{"compound": "RbBa5Nb2Te10(301) slab", "space_group": "I422", "method": "DFT-r2SCAN", "surface energy γ [J m-2]": 0.32}
{"compound": "ZrFe2Co6Al3(010) slab", "space_group": "Immm", "method": "DFT-r2SCAN", "surface energy γ [J m-2]": 2.23}
{"compound": "Ni12Ga7GeAs4(120) slab", "space_group": "Pm", "system": "treated as non-magnetic", "method": "DFT-r2SCAN", "surface energy γ [J m-2]": 1.47}
{"compound": "ScCd2Sn(110) slab", "space_group": "P4/mmm", "method": "r2SCAN+rVV10", "surface energy γ [J m-2]": 1.10}
{"compound": "β-Nb2C", "space_group": "P-31m", "system": "(10-11) surface", "method": "DFT-r2SCAN", "surface energy γ [J m-2]": 2.81}
{"compound": "SrYCuFeO5", "space_group": "P4mm", "system": "(110) surface", "method": "r2SCAN+U", "surface energy γ [J m-2]": 2.31}
{"compound": "tetragonal pentatungsten trisilicide(111) slab", "method": "DFT-r2SCAN", "surface energy γ [J m-2]": 2.58}
{"compound": "Be7BO7N(10-11) slab", "space_group": "P3m1", "method": "DFT-r2SCAN", "surface energy γ [J m-2]": 1.95}
{"compound": "Fe6Al9Ge(001) slab", "space_group": "P4/nmm", "method": "DFT-r2SCAN", "surface energy γ [J m-2]": 1.38}
{"compound": "Tl2BaGeTe4", "space_group": "I-42m", "system": "(110) surface", "method": "DFT-r2SCAN", "remark": "may be polar", "surface energy γ [J m-2]": 0.35}
{"compound": "cadmium tin arsenide(10-14) slab", "space_group": "R-3m", "method": "r2SCAN+rVV10", "surface energy γ [J m-2]": 0.58}
{"compound": "copper antimony diselenide(0001) slab", "space_group": "P3m1", "method": "r2SCAN+rVV10", "remark": "may be polar", "surface energy γ [J m-2]": 0.36}
{"compound": "Cd3SeS2(01-12) slab", "space_group": "P-3m1", "method": "r2SCAN+rVV10", "surface energy γ [J m-2]": 0.49}
{"compound": "CoRhS3(01-15) slab", "space_group": "R-3", "system": "treated as non-magnetic", "method": "DFT-r2SCAN", "surface energy γ [J m-2]": 1.07}
{"compound": "cesium strontium iodide(102) slab", "space_group": "Pnma", "method": "DFT-r2SCAN", "surface energy γ [J m-2]": 0.18}
{"compound": "Cs2ScInSn3(001) slab", "space_group": "Pnma", "method": "DFT-r2SCAN", "surface energy γ [J m-2]": 0.11}
{"compound": "kesterite-type copper magnesium tin sulfide(101) slab", "method": "r2SCAN+rVV10", "surface energy γ [J m-2]": 0.68}
{"compound": "Ca2Y2MnFeZr2O12(22-3) slab", "space_group": "Cc", "method": "DFT-r2SCAN", "surface energy γ [J m-2]": 1.29}
{"compound": "ScNi4P2(110) slab", "space_group": "P42/mnm", "system": "treated as non-magnetic", "method": "DFT-r2SCAN", "surface energy γ [J m-2]": 1.98}
{"compound": "FeCoSi(001) slab", "space_group": "C2/m", "method": "DFT-r2SCAN", "surface energy γ [J m-2]": 2.33}
{"compound": "Ti2Fe3Al(001) slab", "space_group": "Cmcm", "method": "DFT-r2SCAN", "surface energy γ [J m-2]": 2.30}
{"compound": "CdBr3Cl2(011) slab", "space_group": "P-1", "method": "r2SCAN+rVV10", "surface energy γ [J m-2]": 0.18}
{"compound": "BiGaO3(010) slab", "space_group": "Pnma", "method": "DFT-r2SCAN", "surface energy γ [J m-2]": 0.73}
{"compound": "Cu3Rh2Ir6PS16", "space_group": "I-42m", "system": "(110) surface", "method": "DFT-r2SCAN", "surface energy γ [J m-2]": 0.89}
{"compound": "LaCd2(10-11) slab", "space_group": "P6/mmm", "method": "DFT-r2SCAN", "surface energy γ [J m-2]": 0.78}
{"compound": "tellurium dioxide(010) slab", "space_group": "Pbcn", "method": "r2SCAN+D4", "surface energy γ [J m-2]": 0.13}
{"compound": "Co2Pd14S7(111) slab", "space_group": "P-43m", "method": "DFT-r2SCAN", "surface energy γ [J m-2]": 1.10}
{"compound": "aluminum nitride(11-20) slab", "method": "DFT-r2SCAN", "surface energy γ [J m-2]": 2.51}
{"compound": "TlCd5O(OH)6F5(010) slab", "space_group": "Pm", "method": "r2SCAN+rVV10", "surface energy γ [J m-2]": 1.07}
{"compound": "Hf3SiC2(10-10) slab", "space_group": "P63/mmc", "method": "DFT-r2SCAN", "surface energy γ [J m-2]": 2.06}
{"compound": "VPd6Ag(111) slab", "space_group": "Fm-3m", "method": "DFT-r2SCAN", "surface energy γ [J m-2]": 1.39}
{"compound": "Ga2GeO5", "space_group": "Pnnm", "system": "(110) surface", "method": "DFT-r2SCAN", "surface energy γ [J m-2]": 0.64}